Simulation summary

r2SCAN run on BaMn₂As₂ (barium manganese arsenide) (I4/mmm) (remark: another defect is cheaper) finished: energy of the cheapest swap of two unlike atoms = 5.52 eV
r2SCAN run on HgZn3Te4 (Pmn21) finished: energy of the cheapest swap of two unlike atoms = 0.08 eV